Relaxed structures from a DFT study of interstitial C near the interface of nitrided SiO2 on 4H-SiC(11-20)

They can include metastable forms and reference structures, such as a clean host or a free molecule. Learned potentials proposed many of the starting structures, and made any amorphous part.

A periodic cell (C69H4N12O60Si107, charge -1, net moment 1 μB), relaxed in r2SCAN:
252
Lattice="10.6618 0 0 0 10.0772 0 0.2082 1.0451 27.3764" pbc="T T T"
Si 2.622 0.16 0.583
C 2.723 2.132 0.552
Si 0.946 2.881 0.631
Si 8.034 0.44 0.702
Si 9.949 5.367 0.696
Si 6.163 7.835 0.679
C 6.311 9.711 0.695
Si 6.26 2.873 0.796
Si 4.576 5.305 0.791
Si 0.907 7.838 0.765
N 0.879 4.637 0.877
N 6.198 4.623 0.913
N 4.598 7.048 0.939
N 9.999 7.112 0.932
N 0.995 9.602 0.861
N 7.829 2.181 0.956
C 0.034 2.133 2.139
C 8.927 4.674 2.149
C 7.188 7.184 2.137
C 3.612 9.667 2.127
Si 0.062 0.243 2.167
Si 5.376 0.274 2.19
Si 3.573 2.748 2.199
Si 8.902 2.789 2.191
C 3.574 4.647 2.234
Si 1.814 5.28 2.214
Si 7.159 5.298 2.199
C 1.857 7.162 2.23
Si 3.625 7.763 2.218
Si 8.964 7.806 2.177
C 8.952 9.709 2.161
C 5.335 2.156 2.257
Si 2.712 0.226 3.706
Si 8.063 0.253 3.73
C 2.684 2.125 3.732
Si 0.909 2.758 3.722
Si 9.812 5.293 3.734
Si 6.287 7.807 3.722
C 0.931 9.694 3.746
C 6.278 9.699 3.73
C 8.057 2.156 3.769
Si 6.264 2.774 3.766
C 0.925 4.652 3.762
C 6.278 4.67 3.768
Si 4.487 5.282 3.766
C 4.506 7.183 3.778
C 9.816 7.194 3.76
Si 0.944 7.801 3.755
Si 0.053 0.246 5.283
Si 5.388 0.246 5.269
C 0.043 2.14 5.284
C 5.374 2.142 5.297
Si 3.592 2.757 5.274
Si 8.931 2.768 5.296
C 3.596 4.647 5.299
C 8.932 4.658 5.286
Si 1.819 5.28 5.289
Si 7.157 5.291 5.292
C 1.832 7.178 5.295
C 7.166 7.186 5.277
Si 3.611 7.804 5.294
Si 8.94 7.809 5.288
C 3.607 9.693 5.269
C 8.937 9.696 5.285
C 2.71 2.139 6.827
C 8.041 2.144 6.84
Si 0.934 2.763 6.819
Si 6.263 2.767 6.826
C 0.935 4.652 6.833
C 6.268 4.657 6.834
Si 4.49 5.283 6.828
Si 9.823 5.287 6.821
C 4.497 7.18 6.836
C 9.829 7.181 6.829
Si 0.944 7.803 6.824
Si 6.273 7.806 6.811
C 0.941 9.692 6.833
C 6.271 9.694 6.817
Si 2.716 10.323 6.814
Si 8.049 10.326 6.819
Si 5.383 10.326 8.35
C 5.375 2.143 8.362
C 10.709 2.139 8.366
Si 3.599 2.764 8.366
Si 8.931 2.764 8.372
C 3.602 4.653 8.368
C 8.934 4.653 8.366
Si 1.825 5.283 8.362
Si 7.159 5.288 8.362
C 1.834 7.178 8.36
C 7.166 7.181 8.35
Si 3.61 7.805 8.367
Si 8.942 7.803 8.358
C 3.605 9.694 8.364
C 8.939 9.693 8.364
Si 10.716 10.322 8.373
C 2.708 2.14 9.918
C 8.04 2.14 9.917
Si 0.929 2.758 9.906
Si 6.262 2.768 9.894
C 0.935 4.648 9.902
C 6.27 4.657 9.902
Si 4.495 5.286 9.899
Si 9.82 5.28 9.902
C 4.507 7.183 9.908
C 9.836 7.175 9.894
Si 0.953 7.799 9.894
Si 6.284 7.806 9.885
C 0.944 9.689 9.927
C 6.275 9.694 9.884
Si 2.72 10.321 9.91
Si 8.053 10.323 9.902
C 10.703 2.133 11.446
C 5.38 2.152 11.427
C 8.922 4.645 11.45
C 3.617 4.661 11.438
Si 1.831 5.271 11.431
Si 7.149 5.29 11.439
C 1.848 7.179 11.418
C 7.177 7.187 11.418
Si 3.629 7.803 11.45
Si 8.964 7.804 11.427
C 8.939 9.696 11.445
Si 5.397 10.327 11.415
Si 3.591 2.769 11.458
Si 8.918 2.75 11.466
C 3.61 9.7 11.459
Si 10.717 10.313 11.478
C 2.666 2.148 13.042
C 8.019 2.129 13.045
Si 0.89 2.725 13.014
Si 6.25 2.773 12.983
C 0.931 4.629 12.978
C 6.265 4.664 13.018
Si 4.48 5.293 12.998
Si 9.844 5.287 12.959
C 4.553 7.176 13.015
C 9.888 7.175 12.96
Si 0.996 7.793 12.975
Si 6.319 7.8 12.976
C 6.293 9.695 12.954
Si 2.707 10.34 13.009
Si 8.07 10.302 13.014
C 0.951 9.681 13.081
N 2.015 7.11 14.24
N 10.575 2.008 14.329
N 5.227 2.143 14.26
N 3.491 4.628 14.312
N 7.323 7.14 14.276
Si 1.881 5.374 14.412
Si 8.936 7.82 14.439
N 9.011 9.582 14.351
Si 5.352 10.456 14.379
Si 8.992 2.77 14.541
Si 3.645 2.875 14.472
C 9 4.672 14.543
Si 7.243 5.38 14.466
Si 3.592 7.823 14.482
C 3.652 9.689 14.486
Si 10.601 10.331 14.57
H 3.143 10.042 15.393
O 6.356 10.103 15.583
O 0.915 5.16 15.727
O 9.643 7.114 15.748
H 8.412 2.277 15.809
O 6.476 4.915 15.809
Si 9.975 5.502 15.92
O 4.19 7.312 15.9
O 3.151 2.521 15.997
O 0.446 9.895 16.081
O 4.169 4.684 17.113
Si 5.753 5.04 17.233
Si 6.394 10.012 17.171
Si 3.338 3.332 17.411
O 9.522 5.05 17.402
Si 4.646 7.58 17.428
O 5.136 9.107 17.615
O 7.774 9.351 17.613
Si 0.546 9.959 17.72
O 6.385 1.419 17.752
O 5.862 6.561 17.753
O 1.893 3.608 18.044
O 0.455 1.434 18.122
O 6.409 3.99 18.259
O 1.952 9.365 18.25
O 4.213 2.517 18.512
O 3.438 7.29 18.456
O 10.081 9.155 18.568
Si 5.823 2.556 18.727
Si 0.967 2.679 19.001
Si 9.86 5.01 18.988
Si 8.535 9.297 19.036
O 0.428 6.021 19.305
Si 2.74 8.452 19.342
O 10.313 3.517 19.413
O 7.911 8.025 19.803
O 8.609 5.488 19.9
O 3.929 9.291 20.025
O 8.301 10.613 19.959
O 1.88 2.229 20.242
O 6.303 2.298 20.222
O 1.803 7.833 20.506
Si 0.66 6.725 20.756
Si 8.437 6.857 20.783
Si 7.213 1.19 20.991
O 9.915 7.377 21.235
Si 4.591 9.764 21.421
O 6.189 10.054 21.377
O 3.92 1.124 21.692
Si 2.499 1.873 21.682
O 1 5.609 21.878
O 7.456 6.625 22.024
O 7.968 1.958 22.181
O 1.416 0.902 22.378
O 4.222 8.6 22.483
O 2.785 3.202 22.565
O 9.661 4.021 22.684
O 7.034 4.257 23.069
Si 8.301 3.216 23.189
Si 10.83 5.045 23.173
Si 6.875 5.845 23.344
O 5.324 6.359 23.561
Si 4.875 7.918 23.804
O 10.223 6.267 23.997
O 6.255 8.699 23.991
Si 1.094 10.887 23.965
O 10.206 1.125 24.085
Si 2.436 3.379 24.139
O 1.236 4.432 24.21
O 1.772 9.546 24.54
O 1.923 1.979 24.736
O 8.512 2.719 24.689
O 7.722 6.189 24.681
O 3.674 3.821 25.062
O 3.906 8.203 25.082
C 9.011 8.497 25.15
O 7.47 10.634 25.112
Si 9.005 1.163 25.233
Si 9.204 6.725 25.16
Si 7.301 9.032 25.154
O 9.723 9.516 25.641
Si 2.767 9.154 25.746
Si 4.053 4.017 26.613
O 9.572 6.033 26.609
O 6.702 8.418 26.552
O 3.353 10.453 26.609
O 9.247 1.505 26.824
O 5.596 3.495 26.847
H 0.415 3.618 26.773
O 1.869 8.331 26.814
O 4.1 5.642 26.864
H 5.988 11.109 27.178

A periodic cell (C69H4N12O60Si107, charge +2), relaxed in HSE06:
252
Lattice="10.6618 0 0 0 10.0772 0 0.2082 1.0451 27.3764" pbc="T T T"
C 2.725 2.161 0.604
Si 2.668 0.22 0.704
Si 0.946 2.914 0.674
Si 9.95 5.413 0.714
N 4.47 7.162 0.696
Si 6.244 7.899 0.695
C 6.302 9.75 0.717
Si 8.018 0.462 0.766
Si 6.253 2.89 0.807
Si 4.559 5.261 0.784
Si 0.958 7.886 0.803
N 7.842 2.204 0.93
N 0.878 4.68 0.872
N 6.185 4.66 0.906
N 10.032 7.175 0.882
N 1.035 9.645 0.866
C 0.034 2.165 2.15
C 8.925 4.712 2.143
C 7.167 7.205 2.137
Si 0.083 0.277 2.197
Si 5.384 0.307 2.248
Si 3.582 2.779 2.241
Si 8.905 2.819 2.207
C 3.576 4.692 2.234
Si 1.802 5.307 2.241
Si 7.154 5.315 2.222
Si 8.982 7.837 2.177
C 3.621 9.713 2.214
C 8.967 9.737 2.163
C 5.344 2.187 2.264
C 1.862 7.193 2.257
Si 3.593 7.835 2.302
C 2.686 2.163 3.75
C 4.531 7.2 3.747
C 9.811 7.22 3.745
C 6.294 9.727 3.747
Si 2.71 0.268 3.777
Si 8.076 0.284 3.762
C 8.062 2.185 3.764
Si 0.908 2.788 3.752
Si 6.273 2.799 3.792
C 0.925 4.681 3.765
C 6.283 4.694 3.769
Si 4.498 5.299 3.789
Si 9.811 5.318 3.753
Si 0.936 7.836 3.79
Si 6.303 7.842 3.754
C 0.934 9.726 3.759
Si 0.054 0.275 5.312
Si 5.394 0.273 5.303
C 0.044 2.166 5.289
C 5.377 2.167 5.299
Si 3.597 2.786 5.305
Si 8.935 2.793 5.314
C 3.6 4.676 5.298
C 8.934 4.683 5.284
Si 1.821 5.305 5.309
Si 7.163 5.314 5.313
C 1.836 7.203 5.295
C 7.171 7.208 5.277
Si 3.612 7.83 5.309
Si 8.943 7.834 5.303
C 3.615 9.717 5.29
C 8.944 9.72 5.289
Si 2.72 0.268 6.845
Si 8.052 0.272 6.839
C 2.713 2.161 6.83
C 8.044 2.165 6.836
Si 0.937 2.785 6.838
Si 6.269 2.789 6.844
C 0.938 4.674 6.831
C 6.271 4.678 6.832
Si 4.496 5.305 6.843
Si 9.828 5.309 6.835
C 4.503 7.2 6.823
C 9.835 7.202 6.82
Si 0.947 7.827 6.841
Si 6.278 7.829 6.828
C 0.946 9.715 6.837
C 6.277 9.715 6.823
C 7.171 7.199 8.345
C 5.377 2.161 8.36
C 10.71 2.157 8.364
Si 3.603 2.784 8.38
Si 8.935 2.783 8.382
C 3.604 4.673 8.363
C 8.936 4.671 8.36
Si 1.829 5.303 8.373
Si 7.164 5.307 8.373
C 1.84 7.197 8.355
Si 3.612 7.824 8.374
Si 8.945 7.823 8.365
C 3.61 9.712 8.368
C 8.944 9.711 8.363
Si 5.386 10.346 8.367
Si 10.718 10.342 8.388
C 2.709 2.155 9.912
C 8.04 2.156 9.91
Si 0.931 2.774 9.912
Si 6.266 2.784 9.899
C 0.936 4.663 9.895
C 6.272 4.672 9.897
Si 4.499 5.302 9.902
Si 9.823 5.296 9.905
C 4.512 7.198 9.898
C 9.84 7.191 9.884
Si 0.955 7.816 9.897
Si 6.286 7.822 9.889
C 0.947 9.705 9.925
C 6.279 9.709 9.883
Si 2.722 10.337 9.92
Si 8.055 10.34 9.909
C 10.701 2.144 11.438
C 5.38 2.164 11.42
C 3.618 4.673 11.428
C 8.921 4.657 11.439
Si 1.834 5.284 11.428
Si 7.15 5.304 11.44
C 1.852 7.19 11.406
C 7.179 7.199 11.408
Si 3.631 7.815 11.448
Si 8.964 7.817 11.423
C 8.941 9.708 11.44
Si 5.399 10.341 11.42
Si 3.592 2.781 11.457
Si 8.919 2.763 11.464
C 3.613 9.711 11.453
Si 10.716 10.325 11.481
Si 9.844 5.298 12.947
C 9.891 7.185 12.944
C 8.02 2.14 13.035
C 2.664 2.156 13.025
Si 0.889 2.731 13.007
Si 6.251 2.783 12.977
C 0.928 4.636 12.965
C 6.264 4.674 13.012
Si 4.48 5.303 12.99
C 4.556 7.186 13.004
Si 0.996 7.802 12.962
Si 6.321 7.811 12.969
C 6.297 9.707 12.954
Si 2.705 10.349 12.999
Si 8.074 10.314 13.01
C 0.951 9.69 13.073
N 5.222 2.149 14.245
N 2.015 7.115 14.217
N 10.576 2.009 14.319
N 3.487 4.634 14.295
N 7.327 7.148 14.259
N 9.012 9.591 14.344
Si 3.643 2.884 14.447
Si 1.88 5.384 14.393
Si 8.936 7.829 14.42
Si 5.341 10.465 14.369
Si 8.996 2.778 14.527
C 9 4.681 14.527
Si 7.246 5.393 14.456
Si 3.585 7.831 14.463
C 3.645 9.696 14.471
Si 10.601 10.335 14.563
H 3.135 10.052 15.375
O 6.304 10.106 15.606
O 0.914 5.177 15.71
O 9.642 7.127 15.729
H 8.415 2.289 15.796
O 6.489 4.943 15.813
Si 9.978 5.521 15.885
O 4.163 7.313 15.89
O 3.139 2.522 15.97
O 0.449 9.88 16.083
O 4.16 4.676 17.091
Si 5.739 5.04 17.217
Si 6.319 9.981 17.183
Si 3.316 3.336 17.369
O 9.523 5.085 17.38
Si 4.592 7.557 17.419
O 5.054 9.091 17.642
O 7.681 9.281 17.635
Si 0.522 9.934 17.714
O 6.35 1.369 17.814
O 5.809 6.551 17.774
O 1.868 3.612 18.008
O 0.449 1.41 18.113
O 6.381 3.974 18.247
O 3.37 7.246 18.438
O 1.893 9.345 18.355
O 4.167 2.518 18.494
O 10.025 9.171 18.563
Si 5.772 2.554 18.707
Si 0.928 2.687 18.929
Si 9.825 4.987 18.95
Si 8.482 9.274 19.019
O 10.261 3.489 19.366
O 0.411 5.952 19.352
Si 2.698 8.373 19.364
O 8.581 5.459 19.886
O 7.927 8.016 19.864
O 8.199 10.574 19.964
O 3.924 9.106 20.13
O 1.823 2.283 20.222
O 6.211 2.302 20.236
O 1.778 7.762 20.57
Si 0.645 6.639 20.786
Si 8.424 6.807 20.778
Si 7.117 1.176 20.952
O 9.9 7.254 21.323
Si 4.514 9.693 21.489
O 6.073 10.11 21.474
Si 2.363 1.876 21.641
O 3.622 0.92 21.786
O 1.02 5.553 21.955
O 7.427 6.571 22.027
O 7.938 1.92 22.149
O 1.064 1.075 22.328
O 2.764 3.111 22.614
O 9.532 4.094 22.619
O 4.25 8.623 22.696
Si 8.186 3.253 23.022
O 6.871 4.193 22.962
Si 10.781 4.982 23.174
Si 6.813 5.776 23.294
O 5.297 6.316 23.623
Si 5.01 7.893 23.909
C 1.723 8.09 23.886
Si 0.863 10.972 23.875
O 6.483 8.501 24.033
O 1.385 9.171 24.028
O 10.277 6.207 24.095
Si 2.373 3.232 24.168
O 1.026 4.102 24.193
O 10.093 10.826 24.453
O 8.472 2.814 24.571
O 7.717 5.947 24.645
O 1.93 1.715 24.712
O 8.948 8.201 25.039
O 7.577 10.491 25.029
O 3.534 3.73 25.135
Si 9.117 6.584 25.139
Si 8.812 1.404 25.232
Si 7.503 8.902 25.186
O 4.169 8.263 25.277
O 9.506 6.118 26.632
O 6.922 8.426 26.616
Si 4.021 3.998 26.653
Si 3.64 8.85 26.679
O 9.146 1.383 26.792
O 5.582 3.521 26.847
H 0.45 3.646 26.792
O 4.075 5.64 26.843
O 3.632 10.476 26.842
O 2.079 8.433 26.877
H 5.981 1.092 27.211

A periodic cell (C69H4N12O60Si107, charge +1, net moment 1 μB), relaxed in HSE06:
252
Lattice="10.6618 0 0 0 10.0772 0 0.2082 1.0451 27.3764" pbc="T T T"
N 9.797 6.611 0.231
Si 9.875 4.917 0.498
Si 2.768 0.277 0.612
C 2.813 2.183 0.581
Si 8.013 0.46 0.748
Si 1.022 2.8 0.66
Si 6.197 7.864 0.741
C 6.317 9.733 0.73
Si 6.282 2.907 0.807
N 0.88 4.559 0.814
Si 4.602 5.336 0.794
Si 1.167 8.083 0.78
N 7.863 2.195 0.938
N 6.222 4.659 0.919
N 4.632 7.085 0.941
C 10.013 7.599 0.893
N 1.123 9.791 0.881
C 8.931 4.649 2.109
Si 0.111 0.31 2.22
Si 5.406 0.311 2.238
C 0.058 2.165 2.171
Si 3.614 2.799 2.226
Si 8.906 2.769 2.233
C 3.579 4.694 2.221
Si 1.798 5.287 2.168
Si 7.172 5.324 2.216
C 1.866 7.192 2.219
C 7.19 7.226 2.199
Si 3.671 7.795 2.239
C 3.658 9.702 2.159
C 8.956 9.841 2.224
C 5.371 2.196 2.27
Si 8.864 7.999 2.358
Si 2.74 0.265 3.733
C 2.706 2.164 3.735
Si 0.932 2.797 3.745
C 0.938 4.695 3.732
Si 9.828 5.313 3.704
C 9.839 7.227 3.74
Si 8.061 0.334 3.8
C 8.057 2.209 3.8
Si 6.272 2.822 3.793
C 6.288 4.713 3.77
Si 4.491 5.319 3.775
C 4.511 7.217 3.793
Si 0.967 7.839 3.772
Si 6.282 7.847 3.778
C 0.957 9.724 3.759
C 6.298 9.739 3.762
Si 0.072 0.283 5.306
Si 5.397 0.286 5.302
C 0.058 2.178 5.285
C 5.384 2.18 5.304
Si 3.605 2.793 5.294
Si 8.949 2.815 5.32
C 3.607 4.682 5.293
C 8.948 4.703 5.262
Si 1.832 5.316 5.287
Si 7.169 5.327 5.305
C 1.844 7.211 5.291
C 7.181 7.221 5.292
Si 3.62 7.841 5.317
Si 8.95 7.844 5.314
C 3.621 9.729 5.28
C 8.957 9.731 5.298
Si 2.729 0.28 6.832
Si 8.062 0.284 6.843
C 2.721 2.172 6.827
C 8.055 2.179 6.839
Si 0.948 2.796 6.831
Si 6.276 2.802 6.84
C 0.948 4.685 6.816
C 6.281 4.69 6.83
Si 4.502 5.316 6.835
Si 9.839 5.321 6.819
C 4.51 7.212 6.836
C 9.846 7.213 6.823
Si 0.958 7.837 6.834
Si 6.285 7.841 6.835
C 0.956 9.724 6.835
C 6.286 9.728 6.825
C 8.946 4.684 8.35
C 5.385 2.173 8.358
C 10.719 2.168 8.36
Si 3.611 2.794 8.374
Si 8.944 2.795 8.38
C 3.613 4.683 8.36
Si 1.838 5.313 8.361
Si 7.172 5.318 8.367
C 1.848 7.207 8.351
C 7.18 7.21 8.35
Si 3.622 7.834 8.376
Si 8.953 7.834 8.366
C 3.618 9.724 8.363
C 8.953 9.722 8.365
Si 0.066 10.353 8.383
Si 5.394 10.357 8.363
C 2.717 2.166 9.909
C 8.049 2.167 9.907
Si 0.94 2.785 9.906
Si 6.273 2.795 9.895
C 0.946 4.674 9.887
C 6.281 4.683 9.892
Si 4.507 5.313 9.898
Si 9.833 5.306 9.897
C 4.52 7.209 9.901
C 9.85 7.201 9.883
Si 0.964 7.826 9.892
Si 6.295 7.833 9.89
C 0.956 9.715 9.921
C 6.287 9.72 9.88
Si 2.73 10.348 9.914
Si 8.063 10.351 9.906
C 5.387 2.175 11.415
C 10.709 2.155 11.431
C 3.626 4.684 11.424
C 8.931 4.668 11.431
Si 1.842 5.295 11.422
Si 7.159 5.314 11.434
C 1.861 7.201 11.403
C 7.189 7.209 11.407
Si 3.64 7.826 11.448
Si 8.974 7.827 11.422
C 3.621 9.723 11.449
C 8.949 9.718 11.436
Si 5.406 10.352 11.413
Si 3.599 2.792 11.454
Si 8.927 2.773 11.46
Si 10.725 10.336 11.476
Si 9.853 5.308 12.942
C 9.9 7.194 12.942
C 6.303 9.716 12.942
C 8.026 2.149 13.028
C 2.672 2.167 13.024
Si 0.897 2.743 13.001
Si 6.258 2.793 12.971
C 0.938 4.647 12.958
C 6.272 4.684 13.003
Si 4.488 5.313 12.988
C 4.564 7.195 13.003
Si 1.006 7.812 12.96
Si 6.33 7.82 12.967
Si 8.08 10.322 13.005
Si 2.712 10.36 12.996
C 0.958 9.701 13.066
N 5.229 2.16 14.237
N 2.025 7.125 14.215
N 10.579 2.022 14.305
N 3.496 4.644 14.292
N 7.336 7.156 14.255
N 9.02 9.597 14.334
Si 1.89 5.393 14.391
Si 7.252 5.4 14.45
Si 8.946 7.835 14.422
Si 5.349 10.476 14.358
Si 9.001 2.788 14.52
Si 3.65 2.893 14.453
C 9.007 4.688 14.517
Si 3.596 7.842 14.467
C 3.653 9.707 14.466
Si 10.606 10.349 14.554
H 3.147 10.063 15.372
O 6.332 10.114 15.573
O 0.924 5.176 15.703
O 9.65 7.122 15.726
H 8.422 2.298 15.788
O 6.479 4.94 15.79
Si 9.987 5.514 15.887
O 4.18 7.328 15.89
O 3.154 2.527 15.973
O 0.454 9.912 16.065
O 4.172 4.665 17.106
Si 5.751 5.037 17.211
Si 6.383 9.988 17.151
Si 3.353 3.308 17.396
O 9.534 5.038 17.363
Si 4.632 7.576 17.417
O 5.12 9.103 17.619
O 7.748 9.273 17.559
O 5.838 6.551 17.749
Si 0.538 9.942 17.7
O 6.432 1.381 17.764
O 0.432 1.403 18.145
O 1.922 3.551 18.073
O 6.421 3.977 18.221
O 1.943 9.368 18.258
O 3.423 7.287 18.446
O 4.242 2.482 18.478
O 10.067 9.112 18.519
Si 5.847 2.543 18.688
Si 9.865 4.984 18.938
Si 0.964 2.642 19.005
Si 8.518 9.225 18.968
O 0.414 6.014 19.268
Si 2.726 8.441 19.33
O 10.324 3.507 19.396
O 7.897 7.969 19.769
O 8.609 5.434 19.863
O 8.256 10.531 19.894
O 3.916 9.235 20.073
O 6.321 2.296 20.198
O 1.818 2.178 20.295
O 1.77 7.838 20.491
Si 0.638 6.72 20.706
Si 8.42 6.797 20.731
Si 7.201 1.141 20.91
O 9.883 7.321 21.221
O 6.136 10.093 21.401
Si 4.558 9.731 21.456
Si 2.383 1.831 21.747
O 3.744 0.99 21.819
O 1.009 5.608 21.833
O 7.437 6.528 21.98
O 8.056 1.843 22.091
O 1.196 1.01 22.505
O 2.747 3.145 22.632
O 9.697 3.958 22.613
O 4.353 8.569 22.562
O 6.997 4.104 22.859
Si 8.318 3.158 22.991
Si 10.834 5.034 23.09
Si 6.792 5.679 23.207
O 5.276 6.242 23.498
Si 4.996 7.83 23.83
O 10.103 6.208 23.897
O 6.486 8.377 24.078
Si 1.114 10.859 24.096
Si 2.379 3.401 24.18
O 1.222 4.505 24.192
O 8.564 2.659 24.527
O 2.058 9.631 24.515
O 7.602 5.808 24.614
O 10.258 10.662 24.557
O 1.739 2.074 24.844
O 7.705 10.336 25.015
O 3.632 3.811 25.101
Si 9.041 6.356 25.073
Si 8.949 1.252 25.205
O 8.901 7.963 25.213
O 4.119 8.246 25.155
Si 7.503 8.767 25.239
Si 2.996 9.245 25.76
O 9.474 5.533 26.432
Si 4.09 4.064 26.618
O 3.506 10.567 26.635
O 6.91 8.389 26.685
O 9.161 1.323 26.809
H 0.49 3.485 26.816
O 5.633 3.537 26.845
O 2.013 8.495 26.82
O 4.143 5.686 26.852
H 5.99 1.05 27.215
